| Crystal | Space group | System | Functional | Remark | Result |
|---|---|---|---|---|---|
| hexagonal thallous arsenate (Tl₃AsO₄) | P6₃ | - | DFT-r2SCAN | signs depend on the cell's orientation | lattice-mediated part of the Pockels coefficient r33 6.43 pm/V; lattice-mediated part of the Pockels coefficient r51 -1.08 pm/V; lattice-mediated part of the Pockels coefficient r41 -0.30 pm/V; lattice-mediated part of the Pockels coefficient r13 0.24 pm/V |
| tetragonal La₃In₄Ge | I4/mcm | - | DFT-r2SCAN | - | superconducting gap Δ 0.42 meV; relative variation of the superconducting energy gap Δ 56 %; London penetration depth λL 120 nm; coherence length in the superconducting state 80 nm; phonon-enhanced Sommerfeld coefficient 24 mJ/(K² mol of formula units); density of states at the Fermi level for both spins 0.73 per eV per atom |
| tetragonal La₂RhIrB₂N₂ | P-4m2 | - | PBEsol + spin-orbit coupling | - | plasma frequency ωp 3.4 eV; ⟨v_F²⟩^(1/2) 0.51 ×10⁶ m/s; density of states at the Fermi level for both spins 0.24 per eV per atom; EPC constant λ 0.32; transport electron-phonon coupling constant 0.30; energy below which phonons contribute 50% of the transport coupling constant λtr 25 meV |
| Ca2Cu3O5 | Cmmm | - | DFT-r2SCAN | - | volume per atom 12 Å^3/atom |
| sulvanite Cu3VS4 | P-43m | at 600 K | DFT-r2SCAN | - | median mean free path of heat carriers 49 nm; v_median of heat-carrying phonons 2.3 km/s; median phonon lifetime (heat-carrying modes) 21 ps |
| MnAs2O4 | P42/mbc | at 300 K | r2SCAN+U | - | percentage ratio of third-order to harmonic forces under classical thermal sampling 16; percentage of the inverse lifetime of heat-carrying phonons due to four-phonon collisions 16; Wigner coherence term as a percentage of total κL 11 |
| orthorhombic copper zinc silicon selenide (Cu₂ZnSiSe₄) | Pmn2₁ | - | DFT-r2SCAN | - | slope of the CB edge energy vs. temperature at T = 300 K in a fixed cell -0.16 meV/K; zero-point shift ΔE_CBM excluding lattice expansion -27 meV; conduction band edge shift at 300 K (fixed lattice) -61 meV |
| NaSr3Be3(BO3)3F4 | R3m | - | DFT-r2SCAN | - | static relative permittivity 8 |
| monoclinic potassium tetrafluorocobaltate(II) (K₂CoF₄) | C2/m | 300 K | r2SCAN+U | - | lattice thermal conductivity along the a axis within a single 100 nm grain 2.0 W m-1 K-1; b-axis lattice thermal conductivity of a single 100 nm grain 2.0 W m-1 K-1; intragrain lattice thermal conductivity along c for a grain size of 100 nm 1.3 W m-1 K-1 |
| monoclinic Rb₂PbPuSe₄ | P2/m | - | r2SCAN+rVV10 | - | per-axis rms displacement of Rb atoms from equilibrium at 0 K 0.053 Å; per-axis rms displacement of Pb atoms from equilibrium at 0 K 0.040 Å; per-axis rms displacement of Pu atoms from equilibrium at 0 K 0.031 Å; per-axis rms displacement of Se atoms from equilibrium at 0 K 0.046 Å |
| RhSeF | C2/m | at 600 K | r2SCAN+rVV10 | - | lattice thermal conductivity along the a axis within a single 100 nm grain 2.3 W m-1 K-1; b-axis lattice thermal conductivity of a single 100 nm grain 11 W m-1 K-1; intragrain lattice thermal conductivity along c for a grain size of 100 nm 5.9 W m-1 K-1 |
| Na3Al(HPO4)(PO4)(OH) | C2/m | electrons | HSE06 + spin-orbit coupling | - | largest ratio of power factor to scattering time at 300 K 3.0 ×10¹⁰ W/(m K² s); largest ratio of power factor to scattering time at 600 K 8.3 ×10¹⁰ W/(m K² s); largest ratio of power factor to scattering time at 900 K 15 ×10¹⁰ W/(m K² s) |
| monoclinic Bi₃FeO₇ | P2₁ | - | r2SCAN+U | without LO-TO splitting | highest phonon wavenumber at q = 0 (without LO–TO splitting) 635 cm⁻¹ |
| orthorhombic CoMnO₄ | Pmc2₁ | 300 K | r2SCAN+U+rVV10 | - | percentage ratio of third-order to harmonic forces under classical thermal sampling 13; percentage of the inverse lifetime of heat-carrying phonons due to four-phonon collisions 4; Wigner coherence term as a percentage of total κL 0.00 |
| MnTaO4 | P-1 | - | r2SCAN+U | - | magnetization M 0.0 Bohr magnetons per atom |
| trigonal Bi₄GeTe₇ | P-3m1 | - | HSE06 + spin-orbit coupling | - | a-axis electrical conductivity per relaxation time σ/τ of the undoped material at 300 K 0.77 ×10¹⁸ per Ω m s; a-axis electrical conductivity per relaxation time σ/τ of the undoped material at 600 K 2.5 ×10¹⁸ per Ω m s; a-axis electrical conductivity per relaxation time σ/τ of the undoped material at 900 K 5.2 ×10¹⁸ per Ω m s |